DFT results

Q: What does PET-MAD-S 1.6 (machine-learned potential) give for a (100)-oriented K₅Cl₃Br₂ surface in C2/m, monoclinic (slab thickness = 19.9 Å)?
A: The E_surf is 0.37 J/m².

Q: What does r²SCAN give for the (010) surface of FeB-type YNi in Pnma (8.1 Å film) (remark: doubtful: it includes the strain energy of another functional's geometry)?
A: The E_surf is 1.39 J/m².

Q: What does GGA-PBE give for a (11-20)-oriented AuCu₃ surface in R-3m, rhombohedral (slab thickness = 6.7 Å) (remark: doubtful: it includes the strain energy of another functional's geometry)?
A: The E_surf is 1.46 J/m².

Task: estimate the MACE-MPA-0 (machine-learned potential) result for a (0001)-oriented Fe₂Mn surface in P-3m1, trigonal (slab thickness = 11.9 Å) (remark: not the ground state).
Answer: E_surf 2.83 J/m²

Task: estimate the PET-MAD-S 1.6 (machine-learned potential) result for a (10-10)-oriented W₂Ta surface in P-3m1, trigonal (slab thickness = 3.9 Å).
Answer: E_surf 3.40 J/m²

Q: What does DFT-LDA give for a (001)-oriented B20 cobalt monosilicide surface in P2₁3, cubic (slab thickness = 6.6 Å) (remark: doubtful: it includes the strain energy of another functional's geometry)?
A: The E_surf is 2.36 J/m².

Q: What does GGA-PBE give for the (11-20) surface of Ga2Al2C3 in R-3m (5.0 Å film)?
A: The E_surf is 1.65 J/m².

Task: estimate the GGA-PBE result for the (100) surface of AuCuBi in P4/nmm (8.4 Å film) (remark: doubtful: it includes the strain energy of another functional's geometry).
Answer: E_surf 0.55 J/m²

Task: estimate the GGA-PBE result for a (110)-oriented CaMgGe surface in F-43m, cubic (slab thickness = 9.6 Å).
Answer: E_surf 0.69 J/m²

Q: What does EAM (force field) give for a (0001)-oriented Mg₃Au surface in P6₃/mmc, hexagonal (slab thickness = 8.5 Å)?
A: The E_surf is 0.34 J/m².

Q: What does GGA-PBEsol give for a (010)-oriented CaZnF₄ surface in Cmmm, orthorhombic (slab thickness = 10.6 Å)?
A: The E_surf is 0.50 J/m².

Q: What does GGA-PBEsol give for a (110)-oriented potassium fluoride surface in Fm-3m, cubic (slab thickness = 16.9 Å)?
A: The E_surf is 0.43 J/m².

Task: estimate the GGA-PBEsol result for a (11-20)-oriented Hf₅Zr surface in P-6m2, hexagonal (slab thickness = 9.5 Å).
Answer: E_surf 1.99 J/m²

Task: estimate the GGA-PBEsol result for a (010)-oriented baddeleyite titania surface (slab thickness = 9.7 Å).
Answer: E_surf 2.21 J/m²
When TiO2 (rutile, P42/mnm) is measured, the mean surface energy is 2.2 J/m² (surface enthalpy).

Task: estimate the PET-OMat-S+D3(BJ) (machine-learned potential) result for the (110) surface of rock-salt CsCl in Fm-3m (22.5 Å film).
Answer: E_surf 0.26 J/m²

Q: What does vdW-DF2 give for the (100) surface of WP2 in C2/m (14.8 Å film) (remark: doubtful: it includes the strain energy of another functional's geometry)?
A: The E_surf is 1.14 J/m².

Task: estimate the GGA-PBE result for a (100)-oriented tetragonal hafnia surface (slab thickness = 3.6 Å) (remark: doubtful: it includes the strain energy of another functional's geometry).
Answer: E_surf 0.84 J/m²

Q: What does SevenNet-l3i5 (machine-learned potential) give for the (111) surface of L12 Fe3Pd in Pm-3m (8.5 Å film)?
A: The E_surf is 1.45 J/m².

Q: What does GGA-PBEsol give for the (100) surface of TiVO4 in Cmmm (12.9 Å film)?
A: The E_surf is 0.42 J/m².

Task: estimate the GGA-PBE result for a (100)-oriented RhCuAl₄ surface in I422, tetragonal (slab thickness = 12.0 Å) (remark: doubtful).
Answer: E_surf 1.62 J/m²

Q: What does PET-OMat-S (machine-learned potential) give for the (010) surface of Hf4ZrN5 in Immm (9.1 Å film)?
A: The E_surf is 1.12 J/m².

Q: What does PET-OMAD-S (machine-learned potential) give for a (010)-oriented PdAg₂ZnAl₄ surface in Amm2, orthorhombic (slab thickness = 4.5 Å)?
A: The E_surf is 1.22 J/m².

Q: What does MACE-MPA-0 (machine-learned potential) give for a (110)-oriented Sc₂InGaN₄ surface in P4/mmm, tetragonal (slab thickness = 11.2 Å)?
A: The E_surf is 0.94 J/m².

Task: estimate the GGA-PBE result for the (11-20) surface of YInN2 in R-3m (3.4 Å film).
Answer: E_surf 1.37 J/m²